Calculated properties

Task: estimate the harmonic transition-state theory on rev-vdW-DF2 result for the reaction CH2CHCHCH2* → CH2CHCHCH* + H* on Ru(0001) (remark: this method missed its lab check on barriers).
Answer: log10 of the forward rate constant in s⁻¹ at 200 °C 10.3, log10 of the forward rate constant in s⁻¹ at 300 °C 10.8, log10 of the forward rate constant in s⁻¹ at 400 °C 11.1, log10 of the reverse reaction rate per site in s⁻¹ at unit coverages and 300 °C 7.3 and log10 γ at 300 °C, γ = reaction probability per gas-surface collision 0.0

Q: What does harmonic transition-state theory on RPBE//rev-vdW-DF2 give for the reaction MoCp2Cl2* + Al(CH3)2* → MoCp2Cl* + Al(CH3)2Cl* on Mo(110) (remark: only an estimate, as no saddle converged)?
A: The log10 of the forward reaction rate per site in s⁻¹ at unit coverages and 200 °C is 0.7, the log10 of the forward reaction rate per site in s⁻¹ at unit coverages and 300 °C is 2.7, the log10 of the forward reaction rate per site in s⁻¹ at unit coverages and 400 °C is 4.2 and the log10 of the reverse reaction rate per site in s⁻¹ at unit coverages and 300 °C is -14.0.